Simulation summary

| Formula | Symmetry | Method | Shear modulus μ [GPa] | Young modulus [GPa] |
|---|---|---|---|---|
| LaCuTeS | P21/c | r²SCAN | 34 | 88 |
| LiCuGe | P-6m2 | r²SCAN | 38 | 97 |